DFT results

| Compound | Space group | Method | Surface energy [J m-2] |
|---|---|---|---|
| Sc8La8SbAsSe12S8Br2(10-1) surface | P1, triclinic | r²SCAN | 0.6 |
| In15Y15Pb2O48(11-1) surface | P1, triclinic | r²SCAN | 1.2 |